[DFT-r2SCAN] TiPt2Cd (I4/mmm), (112) surface (remark: on (112), next to Ti): r2SCAN E_act for H2_ads dissociation = 0.28 eV, transition-state energy ETS for dissociative adsorption of H2 (r²SCAN) = -0.02 eV
[DFT-r2SCAN] delafossite AgInO2 (R-3m), (01-12) surface (remark: on (01−12), next to In and O): r2SCAN E_act for H2_ads dissociation = 0.67 eV, activation barrier Ea for dissociative adsorption of H2(g) calculated with the r2SCAN functional = 0.58 eV, transition-state energy ETS for dissociative adsorption of H2 (r²SCAN) = 0.58 eV
[DFT-r2SCAN] Mg2SrN2(01-11) slab (No. 164) (remark: on (01−11), nearest to N and Sr): r2SCAN E_act for H2_ads dissociation = 0.04 eV, transition-state energy ETS for dissociative adsorption of H2 (r²SCAN) = -0.02 eV
[DFT-r2SCAN] Rh2ScSi2(0 0 1) slab (No. 139) (remark: on the Sc side of (001), next to Sc and Si): r2SCAN E_act for H2_ads dissociation = 0.50 eV, activation barrier Ea for dissociative adsorption of H2(g) calculated with the r2SCAN functional = 0.32 eV, transition-state energy ETS for dissociative adsorption of H2 (r²SCAN) = 0.32 eV
[DFT-r2SCAN] GaTcGe(0 0 1) slab (No. 63) (remark: on (001), next to Tc): r2SCAN E_act for H2_ads dissociation = 0.04 eV, transition-state energy ETS for dissociative adsorption of H2 (r²SCAN) = -0.84 eV, dissociative chemisorption energy of H2 with fragments on neighbouring sites at the r²SCAN level = -0.93 eV
[DFT-r2SCAN] InZr2N(10-10) slab (No. 194) (remark: on (10−10), next to Zr): r2SCAN E_act for H2_ads dissociation = 0.23 eV, transition-state energy ETS for dissociative adsorption of H2 (r²SCAN) = 0.00 eV, dissociative chemisorption energy of H2 with fragments on neighbouring sites at the r²SCAN level = -1.33 eV
[DFT-r2SCAN] Ga4ZnCo2Ge(1 1 1) slab (No. 2) (remark: on the CoGa2 side of (111), next to Co): r2SCAN E_act for H2_ads dissociation = 0.09 eV, dissociative chemisorption energy of H2 with fragments on neighbouring sites at the r²SCAN level = -0.51 eV
[DFT-r2SCAN] ZnCu16NiGe6(0 0 1) slab (No. 6) (remark: on the NiCu2Ge3 side of (001), next to Ni): r2SCAN E_act for H2_ads dissociation = 0.32 eV, transition-state energy ETS for dissociative adsorption of H2 (r²SCAN) = -0.09 eV
[DFT-r2SCAN] FeCoSi2 (Fm-3m), (110) surface (remark: on (110), next to Co): r2SCAN E_act for H2_ads dissociation = 0.24 eV, activation barrier Ea for dissociative adsorption of H2(g) calculated with the r2SCAN functional = 0.12 eV, transition-state energy ETS for dissociative adsorption of H2 (r²SCAN) = 0.12 eV
[DFT-r2SCAN] Ga3Mo3Si2As(2 0 -1) slab (No. 5) (remark: on (20−1), next to Mo): r2SCAN E_act for H2_ads dissociation = 0.15 eV, transition-state energy ETS for dissociative adsorption of H2 (r²SCAN) = -0.51 eV, dissociative chemisorption energy of H2 with fragments on neighbouring sites at the r²SCAN level = -0.71 eV
[DFT-r2SCAN] layered perovskite distrontium ruthenate(0 0 1) slab (No. 139) (remark: on (001), next to O and Sr): r2SCAN E_act for H2_ads dissociation = 0.27 eV, activation barrier Ea for dissociative adsorption of H2(g) calculated with the r2SCAN functional = 0.1 eV, dissociative chemisorption energy of H2 with fragments on neighbouring sites at the r²SCAN level = 0.09 eV, transition-state energy ETS for dissociative adsorption of H2 (r²SCAN) = 0.10 eV
[DFT-r2SCAN] SnTiO4(1 1 -1) slab (No. 13) (remark: on (11−1), nearest to O and Sn): r2SCAN E_act for H2_ads dissociation = 0.09 eV, transition-state energy ETS for dissociative adsorption of H2 (r²SCAN) = -0.08 eV
[DFT-r2SCAN] PdYSb(10-12) slab (No. 186) (remark: on the Sb side of (10−12), next to Pd): r2SCAN E_act for H2_ads dissociation = 0.04 eV, transition-state energy ETS for dissociative adsorption of H2 (r²SCAN) = -0.17 eV
[DFT-r2SCAN] double perovskite TaNdSr2O6(1 0 0) slab (remark: on (100), next to Nd, O and Sr): r2SCAN E_act for H2_ads dissociation = 0.06 eV, transition-state energy ETS for dissociative adsorption of H2 (r²SCAN) = -0.08 eV
[DFT-r2SCAN] Sr2TaN3 (C2/c), (010) surface (remark: on (010), nearest to N and Sr): r2SCAN E_act for H2_ads dissociation = 0.08 eV, transition-state energy ETS for dissociative adsorption of H2 (r²SCAN) = -0.06 eV